Task: estimate the DFT-r2SCAN result for the oxygen self-interstitial neighboring a substitutional silicon impurity at the hafnium site in polar orthorhombic HfO2 [Pca21, orthorhombic] (charge +1, C1 symmetry).
Answer: oxygen–oxygen bond distance in the defect centre 1.337 angstrom, ⟨d(Si–O)⟩ over 3 O neighbors of the defect Si 1.762 angstrom and total spin magnetic moment 1 μ_B